r2SCAN predicts that La$_{2}$PdSn$_{2}$ in C2/m has a magnetic moment per atom of 0.0 μB per atom.